According to WC, $\mathrm{Sn_{Si}}$ in beta-MoSi$_{2}$ [#180] (1 of 18 replaced) (remark: doubtful: it includes the strain energy of another functional's geometry) has a substitutional energy of 1.93 eV. According to LDA, the (101) surface of Ag-Cu compound Ag$_{7}$Cu$_{3}$ [#123] (8.5 Å thick film) has an electron work function of 4.65 eV. According to HSE06, a neutral O interstitial in Li2SrSiO4 [I-42m] (32-atom cell) has a calculated largest eigenvalue gap in the neighborhood of the Fermi level of 6.744 eV and a calculated gap between the highest occupied and lowest unoccupied levels of 6.744 eV. According to PET-OMat-S (machine-learned potential), a neutral N-on-C antisite in Zr4CuC2N [R-3m] (32-atom cell, from the pure elements) (remark: doubtful: the cells may differ in a second way, such as a distortion that only some of them made, so their differences needn't come from the stated change) has an energy of formation of -1.79 eV. At the r2SCAN+rVV10 level, the cobalt platinum germanide CoPtGe$_{4}$ [#166] shows a ΔE$_{f}$ of -0.17 eV atom⁻¹. According to optB88-vdW, $\mathrm{Hf_{Zr}}$ in Zr-Ir-Ni compound ZrIr$_{2}$Ni [#123] (doped with 12.5% hafnium) has a DOS near E$_{F}$ (about ±0.4 eV) of 0.797 states/eV per atom. According to SevenNet-l3i5+D3(BJ) (machine-learned potential), Zn substituting for Si (site 1 of 2) in keatite (SiO2) [P43212] (1 in 12) has a substitutional energy of 8.81 eV. According to r2SCAN, MoPt$_{2}$Si$_{2}$Ge(110) [#26] (9.8 Å thick film) has a mean distance to the closest neighbouring atom of 2.418 Å, a slab thickness between the outermost nuclei of 9.766 Å and a separation of the closest pair of atoms of 2.347 Å. According to r2SCAN, $\mathrm{Pb_{Ti}}$ in titanium oxide Ti$_{4}$O$_{5}$ [#87] (1 of 16 replaced) has a c lattice constant of 4.129 Å, an average bond length at the dopant site (6 nearest neighbors) of 2.405 Å and a per-atom volume change ΔV/V$_{0}$ of 5.366 %. According to HSE06, $\mathrm{V_{Fe}}^{0}$ (14-fold site) in Fe-Co-Al compound FeCoAl [#156] (vs. pure elements, 36 atoms/cell) (remark: doubtful: it includes the strain energy of another functional's geometry) has an energy of formation of 0.07 eV. According to r2SCAN, the calcium copper nickel silicide Ca$_{4}$Cu$_{3}$NiSi$_{8}$ [#12] has a DOS near E$_{F}$ (about ±0.4 eV) of 0.260 states/eV per atom and a ΔE$_{mix}$ vs. P63/mmc CaNiSi$_{2}$ and P63/mmc CaCuSi$_{2}$ of -5.088 meV/atom. At the r2SCAN level, Na$_{4}$C$_{4}$PN$_{3}$ [#42] shows an average volume per atom of 17.8 Å^3/atom. According to r2SCAN, $\mathrm{Ta_{Hf}}^{0}$ in HfTaSe$_{3}$Te [#156] (vs. pure elements, 24 atoms/cell) (remark: doubtful: it includes the strain energy of another functional's geometry) has an energy of formation of 2.02 eV. At the PET-OMAD-S (machine-learned potential) level, the (10$\bar{1}$0) surface of Pd-In-Ga compound Pd$_{2}$InGa [#194] (10.8 Å thick film) shows a surface energy per unit area of 1.63 J/m^2. At the HSE06 level, the (11$\bar{2}$0) surface of K-Li-Ac-Bi compound KLi$_{2}$AcBi$_{2}$ [#164] (4.9 Å thick film) shows a CBM depth below vacuum of 2.42 eV. According to r2SCAN, the (010) surface of hafnium zirconium titanium nitride Hf$_{2}$ZrTiN$_{2}$ [#38] (3.7 Å thick film) has a mean distance to the closest neighbouring atom of 2.134 Å, a slab thickness between the outermost nuclei of 2.827 Å and a separation of the closest pair of atoms of 2.084 Å. At the PBEsol level, a (100)-oriented film of scandium selenide Sc$_{2}$Se (~7 Å thick, outermost Sc replaced by Ag) shows a mean distance to the closest neighbouring atom of 2.675 Å, a thickness between the outermost atoms of 6.783 Å and a nearest-neighbor distance between a substituted site and the rest of the film of 2.839 Å. At the vdW-DF2 level, the gold thallium antimonide AuTlSb [#33] shows a ΔE$_{f}$ of -0.13 eV atom⁻¹. According to r2SCAN, LiTiSi$_{2}$O$_{6}$ pyroxene(001) (9.9 Å thick film) has a mean distance to the closest neighbouring atom of 1.684 Å, a slab thickness between the outermost nuclei of 8.906 Å and a separation of the closest pair of atoms of 1.552 Å. According to r2SCAN, the (110) surface of V-W compound V$_{3}$W$_{5}$ [#123] (4.4 Å thick film) has a surface energy per unit area of 3.33 J/m^2. At the PBEsol level, the (100) surface of Rb2N3I [P4/mbm] (15.5 Å film) shows a surface energy per unit area of 0.16 J/m^2. At the PBEsol level, the Ti-Ru-Al compound Ti$_{2}$Ru$_{3}$Al [#123] shows a ΔE$_{f}$ of -0.74 eV atom⁻¹. According to r2SCAN, the yttrium lutetium silicide Y$_{3}$LuSi$_{4}$ [#8] has an average volume per atom of 21.3 Å^3/atom. According to HSE06, the (110) surface of silver oxide Ag$_{2}$O$_{3}$ [#43] (16.2 Å thick film) has a calculated band-gap energy of 0.90 eV.